clean (10-10)-oriented InN surface, reaction Ga(C2H5)3(g) → Ga(C2H5)2* + C2H5* (dissociative adsorption; Ga(C2H5)2 goes to the N atom and C2H5 to the In atom) at two bonded surface atoms (bare In and bare N), 1.61 nm² cell by rev-vdW-DF2//r²SCAN+rVV10 (remark: not checked against measurements) → precursor-state adsorption energy before reaction (negative = bound) -1.78 eV, overall reaction energy, from the separated reactants to the product -2.51 eV
As dangling bond (backed by two Ga and one Al) with added NH2 near the interface of Al2O3 on As-terminated GaAs(001), 1.0 Å into the GaAs from interface 2, the lower As-terminated (001) face of GaAs against Al2O3 by HISS (remark: one site in one model; the site was built around H, so may be tight; a lower structure may be missing; the passivant also bonds to other atoms; not checked against measurements) → binding energy of NH2 (positive for bound) referenced to the free NH2 radical, EF at the valence-band maximum of GaAs 1.68 eV, binding energy (positive if bound) relative to a free NH2 radical, Fermi level at mid-gap of GaAs 2.49 eV, energy released on binding a free NH2 radical, EF at the CBM of GaAs 2.58 eV